At the r2SCAN+rVV10 level, a free-standing (100) film of 8 cation layers cut from polar orthorhombic (Pca21) Hf0.5Zr0.5O2 (polar axis c, Hf and Zr in alternate planes, with 2 × (O replaced by 2 F) on each face per 26 Å² cell) (remark: not checked against measurements) shows an average cation Bader charge in cation layer 7 (counted from the positive polar surface) of 2.67 e and an average cation Bader charge in cation layer 8 (counted from the positive polar surface) of 2.76 e.